At the r²SCAN shifted to the HSE06 gap level, Sr₄Ce₃NpN₈ in R3̄m shows a n(E ⊥ c) at 589 nm of 2.87 and a nc(589 nm) of 2.65.
According to r²SCAN+rVV10, HfGeCl₆ in P3̄1c has a Vzz at the Hf nucleus of 1.53 ×10²¹ V/m², a hafnium electric field gradient (EFG) asymmetry parameter of 0.00, a Hf quadrupolar coupling magnitude of 125 MHz, a highest-frequency Hf NQR line of 26.8 MHz, a Vzz at the Ge nucleus of 0.41 ×10²¹ V/m² and a germanium electric field gradient (EFG) asymmetry parameter of 0.00.